an isolated pair of neutral Y and Sn atoms, lowest electronic state found, spin-unrestricted
functional: scalar-relativistic r2SCAN
net unpaired electron count at an internuclear distance of 1.3 Å: 1
net unpaired electron count at an internuclear distance of 1.4 Å: 1
net unpaired electron count at an internuclear distance of 1.5 Å: 1
net unpaired electron count at an internuclear distance of 1.6 Å: 1
net unpaired electron count at an internuclear distance of 1.8 Å: 1
net unpaired electron count at an internuclear distance of 2 Å: 1

the reaction Al(C2H5)3F* + IrF5* → Al(C2H5)2F* + Ir(C2H5)F5* on Al/Ir-terminated IrAl(110)
functional: rev-vdW-DF2
remark: this method puts whole depositions too far uphill; a bond is so stretched that an adsorbate may be little more than its pieces
reaction energy with each species adsorbed separately: 0.37 eV

amorphous In-Ga-O with In:Ga = 3:1, In atom (bonded to 6 O; 3.54 Å from the defect) at an O vacancy (charge 0; the missing O was bonded to 1 In and 2 Ga; nearest metals Ga at 2.0 Å, In at 2.0 Å, Ga at 2.7 Å, Ga at 3.2 Å and In at 3.5 Å)
functional: r²SCAN
remark: not checked against measurements; a learned potential made the glass; with the core hole its sign may differ
initial-state contribution to the In 1s binding energy shift from the average over In atoms in the defect-free film: 0.44 eV
initial-state In 1s core-level shift (CLS) from the same atom's binding energy in the pristine structure: -0.12 eV

amorphous Ga-Zn oxide (Ga:Zn = 1:5), O atom (bonded to 1 Ga and 3 Zn; 2.99 Å from the defect) at an O vacancy holding two H (charge 0; as two H on metals; the missing O was bonded to 4 Zn; nearest metals Zn at 1.7 Å, Zn at 1.8 Å, Zn at 2.8 Å, Zn at 2.9 Å and Zn at 3.7 Å)
functional: HSE06 on r2SCAN geometries
remark: such values missed their lab check; a learned potential made the glass
C_Q (e²qQ/h) of ¹⁷O: -3.08 MHz

Ta(NtBu)(NEt2)3 adsorbed on Si(100)-(2×1), with one Cl on each dimer atom, adsorbed as the whole molecule, 0.42 per square nanometre
functional: r2SCAN+rVV10
remark: the gap nearly closes, so it's sensitive to the cell and method
d_min(H_ads···Cl_surf), nonbonded: 2.76 angstrom
largest Ta-N bond length change, adsorbed minus free molecule: 0.010 angstrom

hydroxylated (1̄11)-oriented monoclinic HfO₂ surface with 2.3 × 10¹⁴ terminal and 2.3 × 10¹⁴ bridging OH per cm², band of the O-H stretch of OH bonded to Hf (one mode per cell) at the reacting site before the step O-H* + HfBr4 → O-HfBr3* + HBr, A_cell = 1.3 nm²
functional: GGA-PBEsol
remark: not checked against measurements
IR intensity per cell with the field normal to the surface: 11 km/mol

reaction Rh(cod)(Cp)* → Rh(cod)* + (Cp)* on Rh(111), cod: 1,5-cyclooctadiene
functional: RPBE//rev-vdW-DF2
remark: the path may rise further; only an estimate, as no saddle converged; the reactant is unbound in this method, so this means little
forward activation barrier from the adsorbed reactant: 0.60 eV

interstitial-type H defect near the boundary of non-crystalline HfO₂ on non-crystalline InGa₃Zn₂O₈, within amorphous HfO₂, 3.8 Å off interface 2, attached to 1 O in charge state q = +1, to 3 Hf in charge state q = -1
functional: HISS
remark: one site in one model; a metastable level in HSE06; includes a wider rearrangement of the stack; the same calculation in HSE06 missed its lab check
defect level (0/-1) above EV of a-InGa₃Zn₂O₈: 2.40 eV